- Sr3AlAs3 [Cmce]: r²SCAN+rVV10 specific heat cv at 298 K 0.322 J/g·K
- C7H7KO6S [P-1]: r²SCAN+rVV10 specific heat cv at 298 K 0.959 J/g·K
- Al2GeSe [I-42d]: r2SCAN specific heat cv at 298 K 0.435 J/g·K
- Sr2Ni(SeO3)2Cl2 [P2_1/c]: r²SCAN+U specific heat cv at 298 K 0.475 J/g·K
- Sr2CaSe3 [Immm]: r²SCAN+rVV10 specific heat cv at 298 K 0.319 J/g·K
- Ba2Ca2Sb2O [I4/mmm]: r²SCAN+rVV10 specific heat cv at 298 K 0.271 J/g·K
- C2H6N4O [P2_1/c]: r²SCAN+rVV10 specific heat cv at 298 K 1.34 J/g·K
- calcium copper oxychloride (Ca2CuO2Cl2) [I4/mmm]: r2SCAN specific heat cv at 298 K 0.624 J/g·K